compound  space group  functional  result
CuIrNi  I4mm  PBEsol  near-Fermi-level density of states (DOS, window half-width ≈ 0.2 eV) 1.306 states/eV per atom; mean Fermi velocity ⟨v_F⟩ 2.593 10⁵ m/s
Ag2SSnTe2  P3m1  PBEsol  near-Fermi-level density of states (DOS, window half-width ≈ 0.2 eV) 0.605 states/eV per atom
Cu3Mo  P6_3/mmc  r²SCAN  near-Fermi-level density of states (DOS, window half-width ≈ 0.2 eV) 0.731 states/eV per atom
BaIrNiZn  R3m  HSE06  near-Fermi-level density of states (DOS, window half-width ≈ 0.2 eV) 0.438 states/eV per atom; mean Fermi velocity ⟨v_F⟩ 4.952 10⁵ m/s